First-principles data

LAK on r²SCAN geometries predicts that an O atom (bonded to 1 In and 2 Ga; 3.54 Å from the defect) at interstitial H (charge -1; as H on metal; nearest metals Ga at 1.6 Å, Ga at 2.1 Å, In at 3.1 Å, Ga at 3.3 Å and Ga at 3.4 Å) in a-InGaZnO (In:Ga:Zn = 1:4:1) (remark: such values missed their lab check; a learned potential made the glass; usually not the lowest form at this charge; includes a lasting rearrangement of the glass) has an electric quadrupole coupling constant C_Q of the O-17 nucleus of 3.54 MHz.
LAK on r²SCAN geometries gives an O atom (bonded to 1 In and 2 Zn; 2.72 Å from the defect) at interstitial H (charge -1; as a hydroxyl; nearest metals Zn at 2.6 Å, Zn at 2.7 Å, In at 2.7 Å, Ga at 3.0 Å and Zn at 3.2 Å) in a-InGaZnO (In:Ga:Zn = 2:1:2) (remark: such values missed their lab check; a learned potential made the glass; it may ionize in a larger cell; metals trap two of the electrons, and in HSE06 such forms are almost never as stable as charge +1; includes a lasting rearrangement of the glass) an electric quadrupole coupling constant C_Q of the O-17 nucleus of 5.40 MHz.
r²SCAN gives an O atom (bonded to 2 In and 2 Ga at 1.84 to 2.38 Å) in amorphous In-Ga oxide (In:Ga = 1:2) (defect-free, quenched sample 8) (remark: such values missed their lab check; a learned potential made the glass) an electric quadrupole coupling constant C_Q of the O-17 nucleus of 3.59 MHz and an electric field gradient asymmetry parameter of 0.82.
LAK on r²SCAN geometries gives an O atom (bonded to 1 In and 2 Ga; 2.82 Å from the defect) at interstitial H (charge -1; as H on metal; nearest metals Ga at 1.6 Å, Ga at 2.3 Å, Ga at 2.4 Å, Ga at 2.9 Å and In at 3.2 Å) in amorphous In-Ga oxide (In:Ga = 1:5) (remark: such values missed their lab check; a learned potential made the glass; usually not the lowest form at this charge) an electric quadrupole coupling constant C_Q of the O-17 nucleus of 5.69 MHz.
LAK on r²SCAN geometries gives an O atom (bonded to 1 In, 2 Ga and 1 Zn; 3.14 Å from the defect) at interstitial H (charge -1; as a hydroxyl; nearest metals Zn at 2.2 Å, Ga at 2.2 Å, In at 2.7 Å, Zn at 2.8 Å and Ga at 3.1 Å) in a-InGaZnO (In:Ga:Zn = 1:2:1) (remark: such values missed their lab check; a learned potential made the glass; metals trap two of the electrons, and in HSE06 such forms are almost never as stable as charge +1) an electric quadrupole coupling constant C_Q of the O-17 nucleus of 2.07 MHz.
HSE06 on r²SCAN geometries gives an O atom (bonded to 4 In; 2.63 Å from the defect) at an O vacancy with one H 2.2 Å away (charge -1; as H on metal; the missing O was bonded to 4 In; the metals nearest to the vacant site are In at 1.8 Å, In at 2.0 Å, In at 2.4 Å, In at 2.6 Å and In at 3.7 Å) in a-InGaZnO (In:Ga:Zn = 3:1:1) (remark: such values missed their lab check; a learned potential made the glass; it may ionize in a larger cell; metals trap two of the electrons, and in HSE06 such forms are almost never as stable as charge +1) an electric quadrupole coupling constant C_Q of the O-17 nucleus of 2.68 MHz.
LAK on r²SCAN geometries predicts that an O atom (bonded to 1 In, 1 Ga and 2 Zn; 2.70 Å from the defect) at an O vacancy (charge +2; the missing O was bonded to 2 In, 1 Ga and 1 Zn; nearest metals In at 2.0 Å, Zn at 2.0 Å, In at 2.4 Å, Ga at 2.6 Å and Ga at 3.6 Å) in a-InGaZnO (In:Ga:Zn = 2:3:1) (remark: such values missed their lab check; a learned potential made the glass) has an electric quadrupole coupling constant C_Q of the O-17 nucleus of 3.95 MHz.
r²SCAN predicts that an O atom (neighbours Ga at 1.91 Å (which has 5 O), Zn at 2.01 Å (5 O), Zn at 2.06 Å (4 O), Zn at 2.07 Å (4 O); 2.72 Å from the defect) at an O vacancy (charge 0; the missing O was bonded to 2 Ga and 1 Zn; nearest metals Ga at 1.5 Å, Ga at 1.6 Å, Zn at 2.3 Å, Zn at 3.3 Å and Ga at 3.6 Å) in amorphous Ga-Zn-O with Ga:Zn = 1:1 (remark: such values missed their lab check; a learned potential made the glass) has an electric quadrupole coupling constant C_Q of the O-17 nucleus of -2.32 MHz and an electric field gradient asymmetry parameter of 0.67.